Computed values

ZrSnPt3Se10 (space group P3m1), substitutional arsenic on the selenium site (As_Se) (site 7 of 10), 1 in 30 | vdW-DF2 | energy of substitution 0.37 eV
WAl5 (space group C2/c), Ta substituting for W, 1 in 6 | DFT (PBEsol) | energy of substitution -0.40 eV
ordered In0.875Ga0.125As0.625Sb0.375 (space group Pm), substitutional selenium on the arsenic site (Se_As) (site 4 of 5), 1 in 10 | HSE06 hybrid DFT (remark: doubtful) | energy of substitution 0.14 eV
RhSbSe (space group P2_13), substitutional lead on the antimony site (Pb_Sb), 1 in 16 | r2SCAN meta-GGA | energy of substitution 1.20 eV
YRhPdIn (space group F-43m), substitutional gold on the rhodium site (Au_Rh), 1 in 8 | N12 | energy of substitution 0.16 eV
Ca2PbBr6, substitutional sulfur on the bromine site (S_Br) (next to 1 Ca and 2 Pb) in a sheet, 1 in 18 | r²SCAN+rVV10 (remark: doubtful: it includes the strain energy of another functional's geometry) | energy of substitution 2.54 eV
CsBeBr3 (space group Cmc21), Se substituting for Br (next to 2 Be), 1 in 18 | DFT (PBEsol) | energy of substitution 2.22 eV
RuO2 (space group Pa-3), substitutional silicon on the ruthenium site (Si_Ru), 1 in 8 | r²SCAN+SOC (remark: doubtful: it includes the strain energy of another functional's geometry) | energy of substitution -2.78 eV